{"formula": "Sc4As3Te", "sg": "No. 65", "xc": "r2SCAN+rVV10", "ΔHf [eV per atom]": -1.56}
{"formula": "CaGeN2", "sg": "No. 122", "xc": "r2SCANh", "ΔHf [eV per atom]": -0.80}
{"formula": "ThSn2N", "sg": "No. 63", "xc": "r2SCAN+rVV10", "ΔHf [eV per atom]": -0.95}
{"formula": "Ca2Ti3O8", "sg": "No. 166", "xc": "PBE0", "ΔHf [eV per atom]": -3.25}